{"compound": "all-amorphous Al2O3-on-InGaZnO4 stack", "system": "O atom (bonded to 1 H at 0.97 Å and 1 Sn at 1.96 Å with an angle of 109°; bonded to the added H and Sn; 1.1 Å into the amorphous InGaZnO4 from the interface) at Sn on Ga's site with added H (charge +2; 1.1 Å into the amorphous InGaZnO4 from the interface) in a stack", "method": "r²SCAN ΔSCF on HSE06 geometries", "remark": "atoms' shifts narrowly missed their lab check; one small model of the interface; includes a wider rearrangement of the stack", "O 1s XPS peak shift toward higher binding energy from the average position inside the amorphous InGaZnO4 before the defect is introduced [eV]": 1.75}
{"compound": "Ga-Zn-O in the amorphous phase (Ga:Zn at. ratio 1:5)", "system": "O atom (of those within 4 Å) whose 1s level changes most at an O vacancy (charge 0)", "method": "HSE06 on r²SCAN geometries", "remark": "such values missed their lab check; a learned potential made the glass; some sites include a lasting rearrangement of the glass", "¹⁷O NQCC magnitude abs(C_Q), averaged over the 3 sites where it is bonded to 3 Zn [MHz]": 4.25, "¹⁷O NQCC magnitude abs(C_Q), averaged over the 9 sites where it is bonded to 4 Zn [MHz]": 2.83}
{"compound": "(100) surface of molybdenum, initially bare, with 10.1 chlorine atoms added per square nanometer", "system": "recoil ejection of Cl from the surface, outermost Cl atom with 2 Cl-Mo bonds to the surface, 3.985 eV recoil along the outward surface normal, 0.79 nm² cell, 0 K, single trajectory", "method": "r²SCAN molecular dynamics", "atomic-sphere magnetic moment of the Cl at t = 13.12 fs [Bohr magnetons]": 0.00, "atomic-sphere magnetic moment of the Cl at t = 24.69 fs [Bohr magnetons]": 0.00, "atomic-sphere magnetic moment of the Cl at t = 41.26 fs [Bohr magnetons]": 0.00, "atomic-sphere magnetic moment of the Cl at t = 57.94 fs [Bohr magnetons]": 0.00, "atomic-sphere magnetic moment of the Cl at t = 81.78 fs [Bohr magnetons]": 0.29}
{"compound": "ZnF2(110) with an extra ZnF2 formula unit", "system": "reaction Zn(OCH3)* + F* + Si(CH3)3(OCH3)(g) → Zn(OCH3)2* + SiF(CH3)3(g) at the added Zn atom (originally bonded to 5 F), 1.65 nm² surface cell", "method": "ωB97M-V//r²SCAN+rVV10", "remark": "not checked against measurements", "ΔE_uptake of the ligand [eV]": -0.35}
{"compound": "p(2×1)-O/W(110) (0.5 ML, threefold hollow)", "system": "N atom (in C2H6N; bonded to 2 C, and to 2 W of the surface) of the adsorbed product of the step Hf(NMe2)4 → Hf(NMe2)3* + NMe2*, adsorbed at an areal density of 0.88/nm²", "method": "r²SCAN ΔSCF on r²SCAN+rVV10 geometries", "remark": "its lab check passed, but had no case like this; the product may have lower forms", "N 1s binding energy (referenced to the Fermi level, calibrated to one measured line) [eV]": 398.47}
{"compound": "baddeleyite (ZrO2)", "system": "complex of carbon at the oxygen position and silicon at the zirconium position, charge -1, spin 1/2, on the O site with 4 Zr at a mean 2.21 Å, about C1 symmetry, nucleus: O with 3 Zr at 2.03 to 2.13 Å, 2.71 Å from the atom with the most spin", "method": "DD-PBE0 on HSE06 geometries", "remark": "this charge is never the stable one", "Fermi contact hyperfine coupling a_iso of ¹⁷O [MHz]": -7.00, "¹⁷O anisotropic HFCC A_aniso (A∥ = A_iso + 2A_aniso) [MHz]": -2.36, "e²qQ/h for ¹⁷O [MHz]": -1.12, "Voronoi spin population of the atom [electrons]": 0.016}
{"compound": "metal-ferroelectric-metal stack of (001)-oriented P4mm PbTiO3 and Au(001) electrodes at zero bias", "system": "17 cation planes (PbO termination), fcc Au in-plane strained to match the film, abrupt single-domain, layers numbered from the interface P points away from", "method": "r²SCAN+rVV10", "remark": "not checked against measurements; the electrode is strained by up to 5.7%", "PDOS of cation plane 13 at the Fermi level [per eV per cation]": 0.00064, "PDOS of cation plane 14 at the Fermi level [per eV per cation]": 0.00083, "PDOS of cation plane 15 at the Fermi level [per eV per cation]": 0.0074, "PDOS of cation plane 16 at the Fermi level [per eV per cation]": 0.017, "PDOS of cation plane 17 at the Fermi level [per eV per cation]": 0.15}
{"compound": "α-cristobalite SiO2(101) surface with 4.9 single silanol groups/nm²", "system": "reaction Mg-O-H* + AlMe3 → Mg-O-AlMe2* + CH4 (next cycle's ligand exchange; following O-H* + MgCp2 → O-Mg(C5H5)* + CpH and then O-Mg(C5H5)* + H2O → O-Mg(OH)* + CpH; the grafted Mg is bonded to two O and one OH of the surface), 1.63 nm² supercell", "method": "rev-vdW-DF2//r²SCAN+rVV10", "remark": "r2SCAN+rVV10 missed its lab check on barriers; other bonds change too; the reference surface relaxed to a lower form; the starting fragment isn't quite the equation's; the surface rearranged as it relaxed", "activation energy Ea measured from the adsorbed state [eV]": 1.08}
{"compound": "In-Zn-O in the amorphous phase (In:Zn at. ratio 2:1)", "system": "O atom (bonded to 2 In and 2 Zn; 2.79 Å from the defect) at an O vacancy holding one H (charge +1; as H on metal; the missing O was bonded to 3 In and 1 Zn; nearest metals In at 1.9 Å, In at 2.3 Å, In at 2.3 Å, Zn at 2.7 Å and In at 3.3 Å)", "method": "DFT (r2SCAN)", "remark": "not checked against measurements; a learned potential made the glass; without the cell's charged background, about 0.2 eV higher per unit of positive charge; with the core hole its sign may differ", "initial-state contribution to the O 1s binding energy shift from the average over O atoms in the defect-free film [eV]": 0.33, "initial-state O 1s core-level binding energy shift relative to the same atom in the defect-free structure [eV]": 0.20}
{"compound": "P", "space_group": "Cmce", "system": "A17 structure with a shortest and b longest, pulled along [010], remaining stresses zero", "method": "r²SCAN+rVV10", "minimum acoustic wave modulus ρv_min² (5% strain in tension) [GPa]": 0.2}
{"compound": "hydroxylated α-Al2O3(0001), with 15.3 bridging OH per nm²", "system": "band of the O-H stretch of hydrogen-bonded OH bonded to two Al (one mode per cell) at the reacting site after the step O-H* + RuCp2 → O-Ru(C5H5)* + CpH, 1.4 nm² cell", "method": "rev-vdW-DF2", "remark": "not checked against measurements; the product may have lower forms", "infrared intensity I⊥ (per cell, field perpendicular to the surface plane) [km/mol]": 0.2}
{"compound": "hydrogenated amorphous silicon carbon nitride (SiCN:H) with 21 at.% H (model composition Si46N32C26H28)", "system": "reaction Si-C + H2 → Si-H + H-C of one molecule with one Si-C bond, attack at the Si of one SiN2C2 unit, 1.91 Å bond taken as typical, leaving C attached to 1 H and 3 Si at 97°, 112° and 127° to this bond", "method": "PBE0-D3(BJ) on r²SCAN+rVV10 geometries", "remark": "barely checked against measurements; the glass is a bond-switching model; other bonds change too; this glass's gap and easiest reactions may be those of defects; probably about 0.2 eV too low, to judge by coupled cluster on molecules", "ETS (vs. free gas + empty glass) [eV]": 2.60, "barrier height from the molecule's lowest-energy configuration adjacent to the bond [eV]": 2.73}